Calculated properties

At the WC level, the Au₂CuMg₃Y₃(10-10) surface (#189) (film thickness 13.0 Å) shows a DOS near E_F (about ±0.2 eV) of 0.852 states/eV per atom.